Simulation summary

Calculations on BST 50/50 (space group #123) with PBEsol yield an average volume per atom of 12.2 Å3/atom.
Calculations on T′-La2CuO4 (space group I4/mmm) (+1.5% shear strain between [100] and [001]) with MACE-MPA-0 (machine-learned potential) yield an energy difference ΔE with respect to the unstrained lattice of 0.366 meV atom⁻¹ and a shear stress τ of 0.533 GPa.
Calculations on Ba2O9SrTi3 (space group #164) with r2SCAN+rVV10 (remark: doubtful: it includes the strain energy of another functional's geometry) yield a formation energy per atom of -3.50 eV atom⁻¹.
Calculations on CNNb2 (space group #123) ([110], [001] shear strain component = +1.5%) with PBEsol yield a mean nearest-neighbor separation of 2.206 Å, a d_min(N–first shell) of 2.206 Å and a d_max from N to its first coordination shell of 2.207 Å.
With HSE06, we obtain for Sr2BiTaO6 (space group R-3) a calculated minimum direct band gap of 3.450 eV.
Calculations on Fe3NiN (space group Pm-3m) (on the lattice of Fe3PdN) with PBEsol yield a C44 of 62.80 GPa, a largest local spin magnetic moment μ_spin of 2.427 μB, a polycrystalline Poisson's ratio ν (Hill average) of 0.291, a longitudinal sound velocity vl (polycrystalline) of 6.027 km/s, a shear sound speed (polycrystalline) of 3.270 km/s and a Debye temperature (elastic) of 488.9 K.
With PBEsol0, we obtain for Ge2SSe3Sn2 (space group #6) (at p = 1 GPa) a calculated band-gap energy of 1.50 eV.
With PBEsol, we obtain for O6Pb2SnTi (space group #14) a harmonic mean of the directional hole effective masses of 0.743 m_0.
With r2SCAN, we obtain for an atomically thin sheet of I2LaTe2 a mean nearest-neighbor separation of 2.970 Å, a geometric thickness (center to center of the outermost atoms) of 4.276 Å, a lattice parameter a of 8.330 Å, a cell parameter along the b axis of 15.47 Å and a ⟨dNN⟩ (La site, 8-fold coordination) of 3.297 Å.
Calculations on V2CoNiSi2 (space group R3m) with PET-OMat-S (machine-learned potential) yield an average volume per atom of 13.4 Å3/atom.
Calculations on CuPt-ordered In0.5Ga0.5Sb (uniaxial [11-20] strain of +2%) with PBEsol yield a lattice parameter a of 4.464 Å, a unit-cell parameter c of 21.86 Å, a theoretical density of 5.579 g/cm^3, a mean nearest-neighbor separation of 2.695 Å, a d_min(In–first shell) of 2.781 Å and a d_max from In to its first coordination shell of 2.819 Å.
Calculations on AlBGaP3 (space group #156) with LDA yield a calculated minimum direct band gap of 0.709 eV.